{"formula": "amorphous InGaZnO₄ quenched at 270 K/ps", "case": "Zn atom (bonded to 4 O at 1.90 to 2.11 Å) (the higher in coupling of 2 such), pristine, quenched model 2", "xc": "r2SCAN with semicore states", "remark": "such values missed their lab check; a learned potential made the glass", "⁶⁷Zn C_Q [MHz]": 41.0}